First-principles data

We ran HISS on monoclinic HgPb5Te6 (010) [C2/m] (20.3 Å thick film) and found that its calculated lowest direct band-gap energy E_dir is 0.870 eV.

When tetragonal RuTi2W [P4/mmm] is calculated with GGA-PBEsol, the bulk modulus B is 219 GPa.

We ran GGA-PBEsol on layered perovskite LaNaO4Ti (100) (3.7 Å thick film) and found that its surface energy is 0.75 J m-2.

We ran HSE on tetragonal Ag3Mg4 (100) [I4/mmm] (8.3 Å thick film) (remark: doubtful: it includes the strain energy of another functional's geometry) and found that its surface energy is 0.97 J m-2.

When tetragonal CoCrMn2 (110) [P4/mmm] (4.0 Å thick film) is calculated with PBEsol+SOC (remark: doubtful), the average DOS within approximately ±0.2 eV of the Fermi level is 1.018 states/eV per atom, the largest local spin magnetic moment μ_spin is 2.747 Bohr magnetons and the largest orbital moment magnitude on any atom is 0.056 Bohr magnetons.

We ran r²SCAN on rhombohedral cesium strontium bromide (11-20) [R-3] (8.1 Å thick film) and found that its surface energy is 0.17 J m-2.

When monoclinic Cu2HfSe2Te (110) [C2/m] (7.7 Å thick film) is calculated with optB88-vdW, the calculated lowest direct band-gap energy E_dir is 1.280 eV.

We ran r²SCAN on neutral P on the S site (site 1 of 2) in monoclinic La6P2S3Si [C2/m] (36-atom cell, chemical potentials of the pure elements) and found that its formation enthalpy is 1.36 eV.

We ran r²SCAN on the neutral Fe vacancy (site 3 of 3) in orthorhombic Fe5NiPt2 [Pbam] (calculated in a cell of 32 atoms) and found that its average outward movement of the atoms coordinating the defect site is -0.043 Å and its maximum host-atom displacement is 0.248 Å.

When tetragonal Ge2TaZr2 (101) [P4/mbm] (9.9 Å thick film) is calculated with HISS, the average DOS within approximately ±0.2 eV of the Fermi level is 0.413 states/eV per atom.

We ran HSE on the (10-10) surface of LaIrSb [P-62m] (6.5 Å film) and found that its average DOS within approximately ±0.2 eV of the Fermi level is 0.516 states/eV per atom.

We ran LDA on Ta incorporated on the Nb sublattice in tetragonal Nb2SnTi [P42/mmc] (1 in every 16 substituted) and found that its average DOS within approximately ±0.4 eV of the Fermi level is 1.255 states/eV per atom.